Simulation summary

bare (110) facet of InP, etch step SF6(g) → 2 F (each on 1 In) + SF4 (near the surface, with no covalent bond to it) (SF6 breaking its S-F bond), 1.47 nm^2 surface supercell; HSE06-D3(BJ)//r²SCAN+rVV10 (remark: not checked against measurements; its electronic state is in doubt); reaction energy from the separated reactants to the product: -0.56 eV
decomposition of adsorbed Rh(CH2CHCH2)3 to adsorbed Rh(CH2CHCH2)2 and adsorbed CH2CHCH2 on the Rh(100) surface; RPBE//rev-vdW-DF2 (remark: this method puts whole depositions too far uphill; a bond is so stretched that an adsorbate may be little more than its pieces); ΔEr (each adsorbed species calculated separately): -0.81 eV
the reaction RhF3* → RhF2* + F* on Al/Rh-terminated RhAl(110) precovered with 3.0 Cl per nm², 1.01 nm² cell; rev-vdW-DF2 (remark: this method puts whole depositions too far uphill); ΔEr (each adsorbed species calculated separately): -0.33 eV
α-cristobalite SiO2(101) with 4.9 single silanols per nm², reaction O-SiH2(NHtBu)* + iPrOH → O-SiH2(OiPr)* + tBuNH2 (co-reactant's ligand exchange; following O-H* + SiH2(NHtBu)2 → O-SiH2(NHtBu)* + tBuNH2; the grafted Si is bonded to one O of the surface), 1.63 nm² cell; HSE06-D3(BJ)//r²SCAN+rVV10 (remark: not checked against measurements; the by-product is still bonded); energy of the adsorbed products relative to the separated reactants, prior to desorption: -0.26 eV; E_des of the gas-phase product: 0.16 eV
the reaction N2O* → NO* + N* on Mo(110) precovered with 1.1 PhMe per nm², 1.75 nm² cell; rev-vdW-DF2 (remark: not checked against measurements; an adsorbed state may be short-lived; it may split as it lands); ΔEr (each adsorbed species calculated separately): -2.64 eV
*Al(CH3CH(CH2)CH3)2 + *RuCl4 → *Al(CH3CH(CH2)CH3)2Cl + *RuCl3 step over the Al–Ru-terminated RuAl (110) facet; r²SCAN+rVV10//rev-vdW-DF2 (remark: this method puts whole depositions too far uphill; the slab's lower magnetic state isn't used); ΔEr (each adsorbed species calculated separately): 0.17 eV
reaction Al(CH3CH(CH2)CH3)2(iPr-amd)* → Al(CH3CH(CH2)CH3)(iPr-amd)* + CH3CH(CH2)CH3* on Al-terminated Ni2Al3(10-11), iPr-amd: N,N'-diisopropylacetamidinate; r²SCAN+rVV10//rev-vdW-DF2 (remark: this method puts whole depositions too far uphill); ΔEr (each adsorbed species calculated separately): -1.29 eV
C2H2* → CHC* + H* on the Mo/Si-terminated (110) surface of tetragonal MoSi2; rev-vdW-DF2 (remark: not checked against measurements); ΔEr (each adsorbed species calculated separately): 1.05 eV
cyclo[C(CH2)CCHCHCH]* + * → cyclo[C(CH)CCHCHCH]* + H* on Si-terminated ZrSi2(021), Miller indices referred to axes with c < a < b; r²SCAN+rVV10//rev-vdW-DF2 (remark: not checked against measurements); ΔEr (each adsorbed species calculated separately): -0.30 eV
clean TiO2-terminated (001) surface of tetragonal SrTiO3, etch step *TiBr + HBr(g) → *TiBr-Br + H (on 1 O) (HBr splitting its H-Br bond; once the site has reacted with 1 HBr), 1.21 nm^2 surface supercell; ωB97M-V//r²SCAN+rVV10 (remark: not checked against measurements; other bonds change too); reaction energy from the separated reactants to the product: -1.76 eV
reaction Si2H6* → 2 SiH3* on Si-terminated tetragonal WSi2(112) precovered with 4.0 N(CH3)2 per nm², cell cross-section 1.24 nm^2; r²SCAN+rVV10//rev-vdW-DF2 (remark: not checked against measurements); ΔEr (each adsorbed species calculated separately): -0.75 eV
splitting of adsorbed cyclo[CH(SiCl3)CHCHCHCH] into adsorbed Cp and adsorbed SiCl3 on the Si/Ti-terminated (0001) facet of Ti5Si3; RPBE//rev-vdW-DF2 (remark: not checked against measurements; the program warned about an electronic state); ΔEr (each adsorbed species calculated separately): -2.10 eV
reaction NiCp(NO)* → Ni(NO)* + (Cp)* on Al-terminated NiAl(100); RPBE//rev-vdW-DF2 (remark: this method puts whole depositions too far uphill; an adsorbate's ring lies on the surface, and has nearly left its metal); ΔEr (each adsorbed species calculated separately): -0.78 eV
the reaction BH3* + I* → BH2* + HI* on Cu(111); r²SCAN+rVV10//rev-vdW-DF2 (remark: not checked against measurements); ΔEr (each adsorbed species calculated separately): 2.38 eV
Si(110):H (1 H per top Si), etch step (*Si)(*SiH)2SiH + F2(g) → (*Si)(*SiH)2SiF + HF(g) (F2 replacing H), supercell cross-section 1.25 nm²; RPBE//r²SCAN+rVV10 (remark: not checked against measurements); reaction energy from separated reactants to separated products: -6.25 eV
hydroxylated monoclinic HfO2(-111), with 2.3 terminal OH and 2.3 bridging OH per nm², reaction O-H* + Cu(hfac)2 → O-Cu(hfac)* + Hhfac (first ligand exchange), 1.31 nm² cell; RPBE//r²SCAN+rVV10 (remark: not checked against measurements); reaction energy from separated reactants to separated products: 0.73 eV; ΔE_rxn from the separated reactants to the separated products, at the most favourable site found: 1.10 eV; ΔE_rxn from the separated reactants to the adsorbed products, prior to desorption: 1.41 eV; desorption energy of the gas-phase product: -0.68 eV